{"formula": "W2MoS5Te", "sg": "Cm, No. 8", "case": "sheet, 1 monolayer", "xc": "PBE+D3(BJ)", "cleaving energy [J/m^2]": 0.54}
{"formula": "ScNbSi4", "sg": "F222", "xc": "PBEsol", "electronic density of states near the Fermi level (within about 0.2 eV) [states/eV per atom]": 0.352}
{"formula": "(100) rutile TiO2 surface", "sg": "P42/mnm, No. 136", "case": "9.2 Å slab", "expt.": "TiO2 (rutile, P42/mnm): mean surface energy 2.2 J/m² (surface enthalpy)", "xc": "PBE", "remark": "doubtful: it includes the strain energy of another functional's geometry", "E_surf [J/m^2]": 0.61}
{"formula": "GeSi8C3", "sg": "P3m1, No. 156", "case": "P at the C position (P_{C}) (site 3 of 3), 1 of 9 replaced", "xc": "GFN1-xTB (tight binding)", "electronic density of states near the Fermi level (within about 0.4 eV) [states/eV per atom]": 0.200}